Simulation summary

r²SCAN predicts that BeZnB4C4 [Pm, #6] has a net magnetization of 0.00 μB/atom.